Calculated properties

FrRbVSe3 (C2/m, #12) / r2SCAN+rVV10 / computed band gap 0.85 eV
C10H10CuN2O4 (P-1, #2) / r2SCAN+rVV10 / nearest neighbours (H–C) 1.08 Å / nearest neighbours (N–C) 1.16 Å / nearest neighbours (C–O) 1.26 Å / nearest neighbours (C–C) 1.38 Å / nearest neighbours (Cu–O) 1.97 Å
Sc2Mg5Al (Amm2, #38) / r2SCAN / interband ε2 (0.5 eV) 72 / interband ε2 (0.75 eV) 48 / interband ε2 (1 eV) 38 / interband ε2 (1.25 eV) 32 / interband ε2 (1.5 eV) 29 / interband ε2 (2 eV) 18
MgGa4S7 (Pmn21, #31) / HSE06 / computed least direct gap 3.51 eV / computed band gap with spin-orbit coupling 3.44 eV